Calculated properties

According to DFT (r2SCAN), GeO16Sn3Zn8 in Cm has an energy of mixing ΔE_mix (reference states: Zn2GeO4 and Zn2SnO4, both in space group Imma) of 0.847 meV/atom.